Computed values

non-crystalline InGaZnO$_4$, In atom (neighbours O at 2.04, 2.12, 2.12, 2.14 and 2.29 Å; nearest metal Zn at 2.97 Å; 4.86 Å from the defect) at an O vacancy (charge +1; the missing O was bonded to 3 In and 1 Ga; nearest metals In at 2.1 Å, In at 2.3 Å, Ga at 2.3 Å, In at 2.5 Å and Ga at 3.4 Å); r2SCAN (remark: a learned potential made the glass; it may ionize in a larger cell; this form is never the stable one in HSE06); s-projected atomic spin population (PAW sphere) 0.007 electrons; on-site p spin magnetisation within the PAW radius 0.001 electrons; atomic d spin population ρ$_d$ within the PAW radius 0.000 electrons